compound  space group  system  method  remark  result
marcasite iron ditelluride  -  uniaxial ε_[010] = +2%, ε⊥ = 0  PBEsol  -  electronic density of states near the Fermi level (within about 0.2 eV) 0.126 states/eV per atom; energy difference ΔE with respect to the unstrained lattice 5.998 meV/atom; axial stress under uniaxial loading (tensile positive) 4.725 GPa
ZnSnS2  Pm, No. 6  -  PBEsol  without LO-TO splitting  ω_max(Γ) 294 cm^-1
Ge2SnTiO6  P4mm, No. 99  -  r2SCAN  -  calculated band gap 1.5 eV
CrGeTe3  -  sheet  RPBE  -  maximum spin magnetic moment on a single atom 2.821 Bohr magnetons
KCoO4  I41/a  -  PET-OMat-S (machine-learned potential)  without LO-TO splitting  ω_max(Γ) 855 cm^-1
KSrCO3F  P-6m2  +2% biaxial strain in the (0001) plane  PBE  doubtful  directional harmonic mean hole mass ⟨1/mh*⟩⁻¹ 2.126 m0
In2Ga2P3As  Pm, No. 6  -  PBE  -  directional harmonic mean hole mass ⟨1/mh*⟩⁻¹ 0.122 m0
Ti2PdZn  P4/mmm  -3% biaxial strain in the (001) plane, other dimensions held  PBE  -  electronic density of states near the Fermi level (within about 0.2 eV) 0.961 states/eV per atom; average Fermi velocity 2.781 10⁵ m/s